- bare Ru(0001) versus methylated amorphous SiO2 (a model of SiOCH), with 2.8 Si-CH3 and 1.4 OH per nm², initial uptake of bis(ethylcyclopentadienyl)ruthenium after the inhibitor thiophene (100 Pa; a full layer wherever it stays), P_prec = 10 Pa: transition-state theory on optB88-vdW//r²SCAN+rVV10 (no better than guessing on published processes) (remark: r2SCAN+rVV10 missed its lab check on sticking probabilities; first steps on ideal surfaces, not a film's selectivity; one patch of a glass that a learned potential made; the limits are for a further step that takes 1 s or no time; the slab may have a lower form; this approach missed its lab check on selectivity; uptake on Ru(0001) is rough; uptake on SiOCH may be too high) lower limit of log10 of the uptake-rate ratio Ru(0001)/SiOCH at 150 °C 10.6, orders of magnitude by which uptake on Ru(0001) is faster than on SiOCH at 150 °C, upper limit 14.3